Computed values

DFT-r2SCAN run on ordered GaTe0.5Se0.5, ultrathin sheet, uniaxial strain εxx = +1.5%, x ∥ shortest lattice vector finished: energy relative to the unstrained cell = 1.365 meV/atom, uniaxial stress, positive in tension = 0.984 N/m
PET-MAD-S 1.6 (machine-learned potential) run on sodium orthostannate (Na4SnO4) (space group P-1), -4.5% strain applied along the [001] axis finished: energy relative to the unstrained cell = 4.921 meV/atom, uniaxial stress, positive in tension = -2.287 GPa
PBE+U run on Ti2Ni2O7 (space group C2/m) finished: volume = 12.1 Å³ per atom
PET-OMat-S (machine-learned potential) run on ReCa3H7 (space group P6_3/mmc) finished: formation energy = -0.47 eV per atom
r2SCAN+rVV10 run on VZrHf2Se8 (space group P-3m1) finished: density of states within about 0.4 eV of the Fermi level = 0.246 states/eV per atom, spin polarisation near the Fermi level = 64.52 %, largest spin moment on one atom = 1.522 μB
rev-vdW-DF2 run on NbYSe2Te2 (space group P-6m2), at a pressure of 4 GPa finished: volume = 25.0 Å³ per atom
r2SCAN+rVV10 run on NiPdRuSi6 (space group P3m1) finished: density of states within about 0.2 eV of the Fermi level = 0.231 states/eV per atom
MACE-MPA-0 (machine-learned potential) run on NaCl-type indium phosphide finished: bulk modulus = 81 GPa [lab value: bulk modulus = 130 GPa (6-coordinate, high-pressure phase)]